First-principles data

At the hybrid DFT (HSE06) level, BaMgPH (P63mc) (-2% biaxial strain in the (0001) plane) shows a lowest q = 0 optical phonon frequency ν_opt (minus sign if imaginary) of 68.39 cm^-1.

At the DFT-PBEsol level, Ba2PbSnO6 (C2/m) shows a lowest q = 0 optical phonon frequency ν_opt (minus sign if imaginary) of 55.57 cm^-1.

At the r2SCAN+D3(BJ)-ATM level, CaSiTeO6 (P-6c2) shows a lowest q = 0 optical phonon frequency ν_opt (minus sign if imaginary) of 64.23 cm^-1, an average ε∞ of 3.200, a long-wavelength index of refraction (isotropic average) of 1.789 and an optical birefringence (extraordinary minus ordinary) of -0.147.

According to DFT-PBEsol, kesterite CdCu2GeSe4 has a lowest q = 0 optical phonon frequency ν_opt (minus sign if imaginary) of 51.35 cm^-1.

According to DFT (LDA), Sr4S3Se (Pm-3m) has a lowest q = 0 optical phonon frequency ν_opt (minus sign if imaginary) of 76.13 cm^-1.

According to PET-MAD-S 1.6 (machine-learned potential), Al2ZnW (I-4m2) (at p = 10 GPa) has a lowest q = 0 optical phonon frequency ν_opt (minus sign if imaginary) of 162.7 cm^-1.

According to MACE-MPA-0 (machine-learned potential), Ga2InBP4 (R3m) (using the InGa2BAs4 cell parameters) has a lowest q = 0 optical phonon frequency ν_opt (minus sign if imaginary) of 50.44 cm^-1.

At the hybrid DFT (HSE06) level, Sb4O7 (P-1) shows a lowest q = 0 optical phonon frequency ν_opt (minus sign if imaginary) of 12.59 cm^-1.

According to PET-OMat-S (machine-learned potential), TiSrP2O8 (C2/m) has a lowest q = 0 optical phonon frequency ν_opt (minus sign if imaginary) of 20.72 cm^-1.

According to MACE-MPA-0 (machine-learned potential), CuRuNbW (P2/m) has a lowest q = 0 optical phonon frequency ν_opt (minus sign if imaginary) of 51.64 cm^-1.

At the MACE-MPA-0 (machine-learned potential) level, Zn4AgInSc6 (I4/mmm) shows a lowest q = 0 optical phonon frequency ν_opt (minus sign if imaginary) of 54.22 cm^-1.

According to r2SCAN+D4, RbO2Cl (Cmcm) (+3.6% shear strain between [001] and [100]) has a lowest q = 0 optical phonon frequency ν_opt (minus sign if imaginary) of 24.24 cm^-1, an average ε∞ of 2.485 and a long-wavelength index of refraction (isotropic average) of 1.577.

According to hybrid DFT (HSE06), MoP2 (C2/m) has a lowest q = 0 optical phonon frequency ν_opt (minus sign if imaginary) of 193.6 cm^-1.

According to hybrid DFT (HSE06), SnCu (P21/m) has a lowest q = 0 optical phonon frequency ν_opt (minus sign if imaginary) of 79.92 cm^-1.

According to DFT (r2SCAN), Zn2CdSeTe2 (P2) (+2.4% uniaxial deformation along [010]) has a lowest q = 0 optical phonon frequency ν_opt (minus sign if imaginary) of 28.03 cm^-1.

At the DFT (r2SCAN) level, full-Heusler TaFe2Al (Fm-3m) (+2.4% biaxial strain in the (110) plane) shows a lowest q = 0 optical phonon frequency ν_opt (minus sign if imaginary) of 201.2 cm^-1.

According to hybrid DFT (HSE06), RhAcH6 (R-3m) (under biaxial strain of -2% in the (0001) plane) has a lowest q = 0 optical phonon frequency ν_opt (minus sign if imaginary) of 89.75 cm^-1.

At the DFT-PBEsol level, PbB2GeO6 (R-3) (using the CaB2GeO6 cell parameters) shows a lowest q = 0 optical phonon frequency ν_opt (minus sign if imaginary) of 111.1 cm^-1.

At the vdW-DF level, NiAs-type BiRh (P63/mmc) shows a lowest q = 0 optical phonon frequency ν_opt (minus sign if imaginary) of 93.91 cm^-1.

According to DFT (LDA), Sn2PtSe6 (P-31m) has a lowest q = 0 optical phonon frequency ν_opt (minus sign if imaginary) of 49.66 cm^-1.

According to DFT-PBEsol, SnCo4Mn3 (I4/mmm) has a lowest q = 0 optical phonon frequency ν_opt (minus sign if imaginary) of 156.3 cm^-1.

According to DFT (r2SCAN), BeS (P42/mnm) has a lowest q = 0 optical phonon frequency ν_opt (minus sign if imaginary) of 72.99 cm^-1, a directionally averaged lattice thermal conductivity κL at 300 K of 67.19 W m⁻¹ K⁻¹, a lattice thermal conductivity perpendicular to the c axis at 300 K of 53.08 W m⁻¹ K⁻¹, a c-axis lattice thermal conductivity at 300 K of 95.40 W m⁻¹ K⁻¹ and a mean κ_lat of the monoisotopic crystal at T = 300 K of 70.21 W m⁻¹ K⁻¹.

At the PET-MAD-S 1.6 (machine-learned potential) level, Ga2Cu2ZrLu (P-6m2) shows a lowest q = 0 optical phonon frequency ν_opt (minus sign if imaginary) of 99.61 cm^-1.

At the DFT (r2SCAN) level, Bi2CuLa (P4/nmm) shows a lowest q = 0 optical phonon frequency ν_opt (minus sign if imaginary) of 18.44 cm^-1.

According to DFT (r2SCAN), Cd3MgTe4 (R3m) has a lowest q = 0 optical phonon frequency ν_opt (minus sign if imaginary) of 24.32 cm^-1, a directionally averaged lattice thermal conductivity κL at 300 K of 5.020 W m⁻¹ K⁻¹, a lattice thermal conductivity perpendicular to the c axis at 300 K of 5.482 W m⁻¹ K⁻¹ and a mean κ_lat of the monoisotopic crystal at T = 300 K of 5.121 W m⁻¹ K⁻¹.

At the DFT (r2SCAN) level, BeZnSnSiP4 (I-4) (on the lattice of BeCdSnSiP4) shows a lowest q = 0 optical phonon frequency ν_opt (minus sign if imaginary) of 113.6 cm^-1, an average ε∞ of 9.735 and a long-wavelength index of refraction (isotropic average) of 3.120.

According to DFT-PBEsol, Cs2PbCl2At2 (I4/mmm) (at 3 GPa) has a lowest q = 0 optical phonon frequency ν_opt (minus sign if imaginary) of 21.54 cm^-1, an average ε∞ of 4.752 and a long-wavelength index of refraction (isotropic average) of 2.180.

According to DFT (r2SCAN), Ca2Au3Si (R-3m) (on the lattice of Ca2Pd3Si) has a lowest q = 0 optical phonon frequency ν_opt (minus sign if imaginary) of 45.99 cm^-1.

At the DFT (LDA) level, SrSbNO2 (Ima2) shows a lowest q = 0 optical phonon frequency ν_opt (minus sign if imaginary) of -72.61 cm^-1.

According to DFT-PBEsol, HgCdSTe (R3m) (under biaxial strain of -1.2% in the (10-10) plane) has a lowest q = 0 optical phonon frequency ν_opt (minus sign if imaginary) of 15.24 cm^-1.

At the r2SCAN+D3(BJ) level, PtZr3SSe7 (P3m1) shows a lowest q = 0 optical phonon frequency ν_opt (minus sign if imaginary) of 17.23 cm^-1.

At the DFT-PBEsol level, SnNiPd (P4/nmm) shows a lowest q = 0 optical phonon frequency ν_opt (minus sign if imaginary) of 52.53 cm^-1.